DFT results

first intermediate in the aqueous cleavage of the Si-N bond of Si(NH2)2F-NHSiH3 (a cluster model of silicon nitride) by water (helped by acetic acid), 3 further explicit waters, etchant at 1 mol/L, associative path; at this point: adduct by ωB97M-V/SMD//B3LYP-D4 -> Wiberg bond index (WBI) for the Si-N bond to the departing group 0.78, IAO-derived charge of the silicon center 1.81 e, intrinsic atomic orbital (IAO) charge of the departing nitrogen -1.18 e, Wiberg bond index of the newly formed Si–O bond 0.42
HfO2/SiO2 on Si(001) (model 2), O atom (bonded to 2 Si at 1.62 to 1.70 Å with an angle of 129°; 3.3 Å from the defect's centre; 1.1 Å into the amorphous SiO2 from the Si/SiO2 interface at the channel's lower face) at a Si dangling bond (backed by three Si) (charge -1; 0.3 Å into the Si from the Si/SiO2 interface at the channel's lower face) in a stack by PBEsol ΔSCF on HSE06 geometries (remark: atoms' shifts narrowly missed their lab check; one small model of the interface) -> O 1s BE shift vs. the mean BE inside defect-free a-SiO$_2$ on the channel's top surface -1.44 eV, initial-state part of the O 1s shift (relative to the mean line inside the amorphous SiO2 on the channel's upper face without the defect) -0.71 eV, final-state (screening) part of the O 1s shift (relative to the mean line inside the amorphous SiO2 on the channel's upper face without the defect) -0.73 eV